DFT results

With PBEsol ΔSCF on r2SCAN+rVV10 geometries, we obtain for a surface Hf atom (bonded to 6 O, and to F of the adsorbate; 1.1 Å below the adsorbate-free surface's top heavy atom) beside reacted BF3 (split into BF2 (on Hf and O) and F (on Hf)) on bare, unpassivated (001) surface of the monoclinic polymorph of HfO<sub>2</sub> (at a coverage of 0.95/nm²) (remark: its lab check passed, but had no case like this; the surface is metastable, as it has a lower form; its calibration, in a metal, may not carry over; other products may be lower; less sure for a transition metal in a compound) a Hf 4f7/2 BE (vs. E<sub>vac</sub> of the adsorbate-free surface, one-point calibration to experiment) of 21.80 eV.